When Ba3Al2TiO8 (space group Cm) is calculated with PBEsol, the a is 14.21 Å, the length of lattice vector b is 3.808 Å and the unit-cell parameter c is 7.825 Å. We ran PBE on the Bi_Te defect in rocksalt BaTe (space group #225) (site fraction 1/16) and found that its net magnetic moment of the simulation cell (spin only) is 1 Bohr magnetons and its highest spin magnetic moment among all atomic sites is 0.205 Bohr magnetons. We ran PET-OMat-S (machine-learned potential) on SnGeCSi5 (space group #38) and found that its heat of formation is 0.40 eV atom⁻¹. When SnWS2Se2 (space group #156) is calculated with rev-vdW-DF2, the a is 3.437 Å and the unit-cell parameter c is 12.61 Å. When the (100) surface of Pd2Au3Ag (space group C2/m) (11.6 Å film) is calculated with PBEsol, the work function is 5.30 eV. We ran PBE+D3(BJ) on an Al4P3As(010) slab (space group #8) (5.9 Å slab) and found that its conduction band minimum below the vacuum level is 5.01 eV. We ran LDA (VWN) on ZrHfS4 (space group #10) and found that its calculated electronic band gap is 0.56 eV. When the Hg_Ga defect in AlGa (space group #166) (site fraction 1/25) is calculated with PBEsol (remark: doubtful), the substitution energy E_sub is 0.28 eV. When an Ag2Pd(100) slab (space group #12) (4.2 Å slab) is calculated with PBEsol, the work function is 4.60 eV. We ran PBEsol on an AlIn2As2Sb(010) slab (space group #44) (4.3 Å slab) and found that its mean nearest-neighbor separation is 2.562 Å, its z_max − z_min of the slab's atomic positions is 4.254 Å and its minimum nearest-neighbour distance is 2.507 Å. When the (010) surface of AlTaO4 (space group Pbcn) (11.3 Å film) is calculated with SevenNet-0 (machine-learned potential), the γ_surf is 1.07 J m-2. When a neutral Sb-on-As antisite in Ga2AlAsSb2 (space group Imm2) (30-atom cell, from the pure elements) is calculated with PET-OMAD-S (machine-learned potential), the E_f is 0.39 eV. When AlRu (space group #166) is calculated with WC, the N(E) within ~0.4 eV of E_F is 0.729 states/eV per atom. When WMoGeSi3 (space group Pm) is calculated with optB88-vdW, the N(E) within ~0.4 eV of E_F is 0.175 states/eV per atom. We ran PBEsol on SnGe5 (space group #44) and found that its heat of formation is 0.02 eV atom⁻¹. When a Fe(001) slab (space group #225) (3.4 Å slab) is calculated with LDA (remark: doubtful), the γ_surf is 3.88 J m-2. In the lab, Fe (Im-3m) shows a mean surface energy of 2.17 J/m².